Computed values

[optB86b-vdW] VPtSe3Te (Pm), two-dimensional (2D) nanosheet, 2-layer-thick film: calculated E_gap = 0.00 eV
[PBEsol] Sr2ZnPBi (Cmc2_1): calculated E_gap = 0.00 eV
[HSE06] Y5GeTe4, (001) film, about 9 Å thick: calculated E_gap = 0.00 eV
[vdW-DF2] Sr5Ca(1 0 1) surface (P4/mmm), 13.2 Å slab: calculated E_gap = 0.00 eV